## CaNbRh₂ (space group P4/mmm)
r2SCAN results
free-carrier plasma energy without interband screening: 3.98 eV
lowest unscreened intraband plasma energy over electric-field directions: 3.28 eV
energy of the lowest-lying plasmon: 10.85 eV
solar absorptivity of the opaque material: 46 %
visible light transmittance of a 10 nm film: 19 %
spectral width of the hyperbolic regime: 0.00 eV